Computed values

rhombohedral ordered Mg0.2Zn0.8Se0.2Te0.8 [R3m]; hybrid DFT (HSE06); theoretical energy band gap 1.65 eV
cubic Mg2GeSe4 [Fd-3m], +0.75% biaxial strain in the (001) plane; DFT (PBEsol); atomic volume 23.0 Å3/atom
monoclinic Mg2SnO4 [C2/m]; DFT (PBEsol) (remark: doubtful); reciprocal of the direction-averaged inverse hole effective mass 2.880 m₀
orthorhombic AuCu2GeTe4 [Ama2]; DFT-LDA (remark: doubtful: it includes the strain energy of another functional's geometry); ΔE relative to the I-42m configuration 10.38 meV/atom
hexagonal NbMnGa [P63/mmc]; MACE-MPA-0 (machine-learned potential); formation energy -0.20 eV/atom
Ti4Cr3C2N5 [R3m], on the lattice of Hf4Cr3C2N5; rMS-RPBEl; magnetic moment per atom 0.56 μ_B/atom
hexagonal PtPd15 [P-6m2], on the lattice of PtAu15; DFT (r2SCAN); density of states within about 0.4 eV of the Fermi energy 2.111 states/eV per atom
orthorhombic Y4GeBiSe2 [Imma], Imma order with 62% unlike pairs; PET-OMAD-S (machine-learned potential); S-wave velocity of the polycrystalline material 2.441 km s⁻¹; Debye characteristic temperature from elastic data 274.5 K
monoclinic Ge2H4O2SSe [Pc], at 1 GPa; HSE06+D3; atomic volume 14.1 Å3/atom
beta-KrF2 [P42/mnm], at 4 GPa; r2SCAN+rVV10; reciprocal of the direction-averaged inverse hole effective mass 1.617 m₀
CaCoAs2 [P4/nmm], at 6 GPa; BEEF-vdW; density of states within about 0.2 eV of the Fermi energy 0.787 states/eV per atom
monoclinic TaRe2S3Se3 [Cm]; rev-vdW-DF2; formation energy -0.65 eV/atom
AuGaS2 [I-42d]; DFT (r2SCAN); effective mass of electrons 0.08 m₀
monoclinic Cr3Rh7 [C2/m]; DFT (PBEsol) (remark: not the ground state); magnetic moment per atom 0.37 μ_B/atom
rhombohedral CdSc2S4 [R-3m]; HSE06+D3; theoretical energy band gap 2.97 eV; vs experimental value: CdSc2S4 (spinel, Fd-3m): band gap 2.3 eV
trigonal InAl5As3Sb3 [P3m1]; MS1; atomic volume 27.4 Å3/atom